Computed values

Nb10Ge7 (P-31m, no. 162), neutral v(Nb) (site 2 of 3), in the germanium-rich limit, using a cell of 34 atoms by r2SCAN → defect formation enthalpy ΔHf 1.02 eV